Calculations on the vapor-phase conversion of MoO2F2 and SiCl4 into MoO2ClF and SiCl3F by exchange of ligands with CCSD(T)//ωB97X-D3(BJ) (remark: not checked against measurements) yield a ΔrH(298 K) of -62.2 kJ mol⁻¹.
Calculations on LiIr3 in Imm2, orthorhombic with r2SCAN with spin–orbit coupling (remark: not checked against measurements) yield a Sharvin conductance per unit area through the (111) plane of 1.02 ×10¹⁵ S/m² and a direction-averaged specific Sharvin conductance of 0.885 ×10¹⁵ S/m².
With RPBE//rev-vdW-DF2, we obtain for Al(N(CH3)2)3 adsorbed on Al-terminated RuAl(100) precovered with 1.9 tmm per nm² (1.61 nm² cell, tmm: trimethylenemethane) (remark: the same calculation in rev-vdW-DF2 missed its lab check on clean surfaces) an adsorbate binding energy (negative = attractive) of 0.25 eV and a change in adsorbate binding energy from the clean surface (positive = weakened, negative = strengthened) of 1.40 eV.
With PBEsol on HSE06 geometries, we obtain for a pair made of N at the O position and N at the O position in IGZO in P2/m, monoclinic (Ga and Zn ordered in rows, charge +1, spin 1/2, on the O site with 2 Ga and 2 Zn at a mean 1.99 Å and the O site with 2 Ga and 2 Zn at a mean 1.99 Å, about C2h symmetry, nucleus: Ga with 5 O at 1.88 to 2.16 Å, 3.55 Å from the atom with the most spin, mean of 4 alike) a Voronoi spin population of the atom of 0.000 electrons.
With PBEsol, we obtain for Cu diffusion along the Rh(111)/Si-terminated 3C-SiC(111) coincidence interface (matched at 4:3 surface cells, rotated by 30°, SiC strained by 0.7% and 0.7%) (remark: the same calculation in r2SCAN missed its lab check; an idealized interface; may depend on the cell's width) a change in diffusion activation energy from bulk to boundary (direction of lowest activation energy) of -0.51 eV and a difference between grain-boundary and bulk activation energies plus segregation energy (lowest-barrier direction) of -0.71 eV.
Calculations on a C atom (in CH2O; bonded to 2 H and O, and to Si of the surface) of reacted HCHO (inserted into a surface Si-Si bond) on Si(100)-(2×1) with one OH and one H coadsorbed on each dimer in a non-alternating arrangement along the row (coverage 0.85 per nm²) with HSE06 ΔSCF on r2SCAN+rVV10 geometries (remark: not checked against measurements; the surface is metastable, as it has a lower form; other products may be lower) yield a ΔBE(C 1s) vs. C bonded to 2 H and O in HCHO(g) of -4.44 eV.
With r2SCAN+rVV10, we obtain for hydroxylated α-Al2O3(1-102), with 4.1 terminal OH and 4.1 bridging OH per nm², after replacing 5.8 OH per nm² by Br (1.22 nm² cell) (remark: a rebuilt layer, which a real surface needn't reach; from a provisional projection; the starting surface has a lower form) a baseline mean ICOHP per surviving Al–O back bond, prior to modification, surface Al that goes on to bond 1 added Br of -4.71 eV and an average Al-O back-bond ICOHP after surface modification (unbroken bonds, surface Al with 1 added Br) of -4.38 eV.
Calculations on one impact of a neutral 50 eV Ar atom on (101)-oriented α-cristobalite SiO2 with surface fluorine at an areal density of 4.9 × 10¹⁴ cm⁻² (incident along the normal, aimed at a point 0.1 Å from the highest Si atom, on a line that passes 0.72 Å from F 1.3 Å above the top and 0.10 Å from Si 0.1 Å below the top, slab at 0 K, at the moment of the greatest force on the projectile) with PBEsol on r2SCAN geometries (remark: not checked against measurements; one trajectory, not a mean) yield a potential energy change ΔE_pot from the resting slab and far-off projectile of 13.65 eV.
With RPBE//rev-vdW-DF2, we obtain for the reaction HiPr-amd* → iPr-amd* + H* on Al-terminated Ni2Al3(10-11) (HiPr-amd: N,N'-diisopropylacetamidine, iPr-amd: N,N'-diisopropylacetamidinate) (remark: not checked against measurements) a reaction energy with each species adsorbed separately of -0.95 eV.
With r2SCAN on r2SCAN+rVV10 geometries, we obtain for a substrate-free ZrO2 film with a thickness of 6 cation layers, cut parallel to the (100) plane of the polar Pca21 crystal (polar axis c, 1×2 cell, bare, doped with 2 In for Zr and 1 O vacancy per 51 Å² cell, dopants in the middle layers) (remark: not checked against measurements; the doped film is only metastable; includes a rearrangement of a face) an E_sol(In) per In, bixbyite In2O3 absorbed, monoclinic ZrO2 expelled of 0.837 eV per In and a magnitude of the doping-induced change in the vacuum-level step of 0.25 eV.
With r2SCAN, we obtain for migration of the Mo interstitial in sinoite (disilicon dinitride oxide) (path: the lowest for long-range travel along one line, charge +2) (remark: not checked against measurements) a diffusion energy barrier of 0.47 eV.
Calculations on Re migration by the vacancy mechanism in OsAl in Pm-3m (starting from Re on Os's site and a vacancy of Os, whose lowest pair has Re moved to Al's site) with optB86b-vdW on r2SCAN geometries (remark: the same calculation in r2SCAN missed its lab check; an upper bound) yield an extrinsic diffusion activation energy (fixed vacancy concentration) of 2.71 eV.
With PBE0-D3(BJ)//ωB97X-D3(BJ), we obtain for the reactant complex of the gas-phase oxidative addition MoCp2 + N2H4 → Mo(NH2)2Cp2 (triplet) (remark: not checked against measurements) a ΔH(298 K) relative to separated reactants of -15.3 kJ mol⁻¹.
Calculations on an O atom (bonded to 2 In, 1 Ga and 1 Zn; 2.49 Å from the defect) at an O vacancy holding two H (charge 0; as two H on metals; the missing O was bonded to 1 In, 1 Ga and 2 Zn; nearest metals In at 2.1 Å, Zn at 2.1 Å, Zn at 2.1 Å, Ga at 2.5 Å and Zn at 3.4 Å) in a-InGaZnO (In:Ga:Zn = 1:1:2) with HSE06 on r2SCAN geometries (remark: such values missed their lab check; a learned potential made the glass; the sign means little, as η is near 1) yield a ¹⁷O quadrupolar coupling constant C_Q of 2.90 MHz.
Calculations on an O atom (bonded to 3 In and 1 Ga; 2.96 Å from the defect) at an O vacancy (charge 0; the missing O was bonded to 4 In; nearest metals In at 1.8 Å, In at 1.9 Å, In at 2.3 Å, In at 2.8 Å and Zn at 3.8 Å) in amorphous In-Ga-Zn oxide (In:Ga:Zn = 3:1:1) with r2SCAN (remark: not checked against measurements; a learned potential made the glass; the structure isn't a minimum in HSE06; includes a lasting rearrangement of the glass; with the core hole its sign may differ) yield an initial-state O 1s binding energy relative to the average for oxygen in the defect-free film of 0.15 eV and an initial-state O 1s core-level binding energy shift relative to the same atom in the defect-free structure of -0.38 eV.
With r2SCAN, we obtain for an O atom (bonded to 1 In and 2 Zn; 3.82 Å from the defect) at interstitial H (charge +1; as a hydroxyl; nearest metals In at 2.5 Å, In at 2.5 Å, In at 2.8 Å, In at 3.0 Å and In at 3.3 Å) in amorphous In-Ga-Zn oxide (In:Ga:Zn = 4:1:1) (remark: such values missed their lab check; a learned potential made the glass) a ¹⁷O quadrupolar coupling constant C_Q of 5.53 MHz and a ηQ of 0.12.
Calculations on a Ga atom (bonded to 4 O; 2.94 Å from the defect) at interstitial H (charge -1; as H on metal; nearest metals Ga at 1.6 Å, Ga at 2.0 Å, Ga at 2.7 Å, Ga at 2.9 Å and Ga at 2.9 Å) in amorphous Ga2O3 with LAK on r2SCAN geometries (remark: such values missed their lab check; a learned potential made the glass; usually not the lowest form at this charge) yield a C_Q(⁷¹Ga) of -11.3 MHz.
Calculations on the reaction H(g) → H(surface) on clean Nb(110) surface after uptake of 3.3 H atoms/nm² (0.92 nm² cell) with r2SCAN+rVV10 (remark: this method missed its lab check) yield an average reaction energy from zero to this coverage of -3.43 eV.
Calculations on the open step along [11-2] on the N-ended (111) surface of TiN in Fm-3m (unreconstructed, one layer high, from the vicinal (7 11 9) surface with terraces 13.4 Å wide, second lowest-energy edge termination in PBEsol at midway chemical potentials, whose least coordinated atom is N with 2 neighbours, stoichiometric, mean over the N atoms with 3 neighbours within 2.53 Å) with PBEsol yield a z − z_bulk (z along the outward normal of the vicinal surface) of -0.20 Å and an average bond length change relative to bulk of -9.8 %.
Calculations on a pair made of N at the S position and Nb at the W position in tungstenite (tungsten disulfide) in P6_3/mmc, hexagonal (2H polytype, at the measured lattice, charge 0) with r2SCAN (remark: such values missed their lab check, which had only other elements) yield an initial-state EB(defective) − EB(pristine) for W 4f, averaged over 2 atoms 2.4 Å from the defect center of -0.12 eV, an initial-state S 2p core-level shift ΔEB with respect to the perfect crystal for the atom at 2.4 Å from the defect centre of -0.57 eV, an initial-state EB(defective) − EB(pristine) for S 2p, averaged over 2 atoms 2.7 Å from the defect center of -0.37 eV, an initial-state EB(defective) − EB(pristine) for S 2p, averaged over 2 atoms 3.2 Å from the defect center of -0.39 eV, an initial-state EB(defective) − EB(pristine) for W 4f, averaged over 2 atoms 3.4 Å from the defect center of -0.15 eV and an initial-state EB(defective) − EB(pristine) for S 2p, averaged over 2 atoms 3.4 Å from the defect center of -0.16 eV.
Calculations on an ordered monolayer of the alcohol C10H5F17O (R-OH → RO* + H*, R = 1H,1H,2H,2H-perfluorodecyl, H* on a surface anion) on clean monoclinic ZrO2(-111) (3.38 molecules per nm², 3 per cell) with rev-vdW-DF2 (remark: protons moved, so the layer isn't quite the equation's product) yield a number of gauche defects in the tails of 0 per cell, a mean number of surface anchoring bonds of 1.33 per molecule and an average O(molecule)–Zr(surface) bond distance of 2.28 Å.
Calculations on an O vacancy near the interface of SiO2 on both polar faces of 4H-SiC (1.2 Å into the amorphous SiO2 from interface 2, the C face, (000-1), of 4H-SiC against SiO2, total charge 0, reaction: among the atoms of Si-Si + H2, a step that breaks H-H and forms Si-H and Si-H) with RPBE (remark: one path at one site in one model; not checked against measurements) yield an EIS − E(site⁰) − E(H2, gas) of 0.12 eV and a FS energy referenced to the separated reactants, neutral site and gas-phase H2 of -1.30 eV.
With r2SCAN, we obtain for 4H-SiC (P63mc) with S on 1.56% of the C sites (7.6×10²⁰ cm⁻³) (periodic array of neutral dopants, site beside 4 Si (hexagonal), at the undoped r2SCAN lattice, site symmetry m, no spin-orbit coupling) (remark: not checked against measurements; another form is close in energy, and other methods may prefer it; one dopant per cell can't show mixed charge states) a number of free carriers per dopant atom in the host bands of 0.00.
With r2SCAN, we obtain for Ag at the La position in A-type lanthanum oxide a Bader charge of the Ag atom in charge state -4 of -0.50 e.